DFT results

compound  space group  case  method  remark  result
MgZnAl4O8  F-43m  at 10 GPa  DFT (PBE)  doubtful  hole effective mass (harmonic mean over directions) 1.100 m_e
TiSiC2  P63mc  on the lattice of TaSiC2  revPBE  -  calculated electronic band gap 0.71 eV
L12 Cu3Pt  -  -  SevenNet-0 (machine-learned potential)  -  frequency of the lowest Γ-point optical mode (negative values denote imaginary frequencies) 113.1 cm^-1
PbO  -  ultrathin sheet  SevenNet-0 (machine-learned potential)  without LO-TO splitting  highest phonon wavenumber at q = 0 (without LO–TO splitting) 440 cm^-1
orthorhombic CrMnSi2  Pmn21, #31  -  PET-OMat-S (machine-learned potential)  -  average volume per atom 11.9 A^3/atom
cubic RuSi2  Fm-3m, #225  -  PET-OMat-S (machine-learned potential)  doubtful: the cell is unstable against strain in DFT  arithmetic mean of the Voigt and Reuss shear moduli 43.76 GPa; aggregate Young's modulus Y (VRH) 120.8 GPa; elastic constant C11 214.8 GPa; elastic constant C12 145.2 GPa; elastic constant C44 51.01 GPa
TaPtS4  P2/m  -  optB88-vdW  -  near-Fermi-level density of states (DOS, window half-width ≈ 0.2 eV) 0.581 states/eV per atom
cubic LuIn3  Pm-3m, #221  -  DFT (PBE)  doubtful  average Fermi velocity 7.240 10⁵ m/s